Q: What does PBEsol give for FeCoGa (I4mm, tetragonal)?
A: The bulk modulus B_0 is 171 GPa.

Task: estimate the PET-OMat-S (machine-learned potential) result for HfPd₆Zn₅ (Cmmm, orthorhombic).
Answer: bulk modulus B_0 140 GPa